With AM05+U, we obtain for Lu incorporated on the La sublattice in BaLa2MnS5 [I4/mcm] (1 in 8) (remark: not the ground state) a net spin magnetic moment per cell of 20 μ_B and a maximum local spin moment of 4.348 μ_B.

Calculations on Zn incorporated on the Au sublattice (4-fold site) in Sr2Au3Al4Sb [P-4m2] (1 in 12) with PET-MAD-S 1.6 (machine-learned potential) yield an energy of substitution of 0.70 eV.

Calculations on Si incorporated on the As sublattice in SrIr2As2 [I4/mmm] (1 in 10) with PBEsol yield an average DOS within approximately ±0.4 eV of the Fermi level of 0.408 states/eV per atom.

With PBEsol, we obtain for a neutral Ti vacancy in ZrTi3N [Pm-3m] (40-atom cell, from the pure elements) (remark: doubtful) an energy of formation of 3.59 eV.

With PBEsol, we obtain for MgCd2Se3 [P3m1] a cell volume per atom of 27.5 Å^3/atom.

Calculations on a neutral Y vacancy defect (6-fold site) in Y2SSe2 [Cmcm] (30-atom cell) with r2SCAN (remark: doubtful: the cell, or its vacuum, may be too small for this result) yield an average outward displacement of the defect's nearest neighbors of 0.250 Å and a greatest distance moved by any host atom of 0.453 Å.

Calculations on the (110) face of chalcopyrite ZnSnN2 (8.4 Å film) with r2SCAN yield an ionization potential of 5.54 eV.

Calculations on the (110) surface of AlSb [P42/mnm] (13.3 Å film) with HISS+SOC yield a calculated band-gap energy of 1.38 eV. Measurements on bulk AlSb (sphalerite, F-43m) find a band gap of 1.6 eV (298 K).

Calculations on the (10-10) face of Ti2CSb [P63/mmc] (11.1 Å film) with PBEsol (remark: doubtful: the cell isn't fully relaxed) yield a work function φ of 3.39 eV.

With HSE06, we obtain for the (100) face of Sc5AsSe5 [C2/m] (11.4 Å film) (remark: doubtful: it includes the strain energy of another functional's geometry) a γ_surf of 1.30 J/m2.

Calculations on the (101) face of AuAg2S2 [I4/mmm] (3.6 Å film) with r2SCAN yield a work function φ of 5.91 eV.

Calculations on Ti6Nb3FeCo2 [Cmmm] with PET-OMat-S (machine-learned potential) yield an E_form of -0.17 eV atom⁻¹.

With PET-OMat-S (machine-learned potential), we obtain for ordered TaSi1.5Ge0.5 [Amm2] an E_form of -0.32 eV atom⁻¹.

With r2SCAN+rVV10, we obtain for a neutral Zn vacancy defect in Zr6FeZn [C2/m] (32-atom cell) an average DOS within approximately ±0.4 eV of the Fermi level of 1.031 states/eV per atom, a spin polarization ratio near the Fermi energy of -3.97 %, a net spin magnetic moment per cell of 3.3 μ_B and a maximum local spin moment of 1.937 μ_B.

Calculations on vanadium incorporated on the Se sublattice (site 1 of 2) in gamma-InSe (1 in 14) with HLE16 yield a net spin magnetic moment per cell of 4.999 μ_B and a maximum local spin moment of 3.475 μ_B.

Calculations on the (11-20) face of Sc2Au4ZnGa [R-3m] (11.5 Å film) with PBEsol yield an average DOS within approximately ±0.2 eV of the Fermi level of 0.537 states/eV per atom.

With HSE06, we obtain for the (101) face of W5Ir4Ni [P4/mmm] (10.8 Å film) an average DOS within approximately ±0.2 eV of the Fermi level of 0.526 states/eV per atom.

Calculations on AgCu4 [P4/nmm] with HSE12s yield a calculated band-gap energy of 0.00 eV.

Calculations on the (10-10) face of YAgAl [P-62m] (18.6 Å film) with r2SCAN yield a γ_surf of 1.36 J/m2.

With r2SCAN+rVV10, we obtain for ordered Mo0.5W0.5Ni4 [P2/m] an average DOS within approximately ±0.4 eV of the Fermi level of 1.121 states/eV per atom, a spin polarization ratio near the Fermi energy of -51.35 % and a maximum local spin moment of 0.814 μ_B.

Calculations on MnPt3O6 [Cmmm] with r2SCAN (remark: not the ground state) yield a maximum local spin moment of 4.397 μ_B.

With r2SCAN, we obtain for C incorporated on the N sublattice (site 3 of 7) in In3GaAl3N7 [R3m] (1 in 21) an energy of substitution of 3.83 eV.

With HSE06, we obtain for InCu3O2 [Ibam] an average DOS within approximately ±0.4 eV of the Fermi level of 0.048 states/eV per atom.

With PET-OMAD-S+D3(BJ) (machine-learned potential), we obtain for Cu2HgGeTe4 [Pmn21] an elastic Debye temperature θD of 186.3 K.

Calculations on Zr3Sn [Pm-3m] with HSE06 yield an average DOS within approximately ±0.2 eV of the Fermi level of 0.778 states/eV per atom and a ⟨vF⟩ of 3.501 10⁵ m/s.

With LDA, we obtain for Cd incorporated on the Au sublattice in Au2Cu [I4/mmm] (1 in 18) (remark: doubtful: it includes the strain energy of another functional's geometry) an energy of substitution of -0.26 eV.

Calculations on Cr3Rh4 [I4/mmm] with r2SCAN yield an E_form of 0.10 eV atom⁻¹.

Calculations on Pb incorporated on the In sublattice in chalcopyrite AgInTe2 (1 in 8) with LDA (remark: doubtful) yield a net spin magnetic moment per cell of 0.389 μ_B and a maximum local spin moment of 0.061 μ_B.

Calculations on the (110) face of VFeGa [I4mm] (10.0 Å film) with r2SCAN+rVV10 yield a γ_surf of 2.22 J/m2.

Calculations on GaAl4As3Sb2 [I-4m2] with PBEsol yield a hole effective mass (harmonic mean over directions) of 0.169 mₑ, a modulus of rigidity (Hill average) of 34.72 GPa, a Hill-averaged Young's modulus of 87.94 GPa, a c11 of 116.0 GPa and a c12 of 25.45 GPa.

Calculations on Sb incorporated on the Ti sublattice (site 2 of 2) in BaTiO3 [C2221] (1 in 6) with HSE06 (remark: doubtful: it includes the strain energy of another functional's geometry) yield an energy of substitution of 6.73 eV.

With r2SCAN, we obtain for the (010) face of InGa2Sb3 [C2221] (9.4 Å film) (remark: doubtful: the cells may differ in a second way, such as a distortion that only some of them made, so their differences needn't come from the stated change) a work function φ of 4.21 eV.